P6_3mc AlN with a substitutional S_N concentration of 6.7×10²⁰ cm⁻³ (1.39% of N sites), periodic array of neutral dopants, at the undoped r2SCAN lattice, site symmetry m; DFT (r2SCAN) (remark: not checked against measurements); mean nearest-neighbor distance of S: 2.243 Å; shortest nearest-neighbor distance of S: 2.209 Å; longest nearest-neighbor distance of S: 2.304 Å; displacement of S from the lattice site: 0.10 Å; magnetic moment per dopant: 1 μB; mean nearest-neighbor distance of the replaced atom in the undoped host: 1.891 Å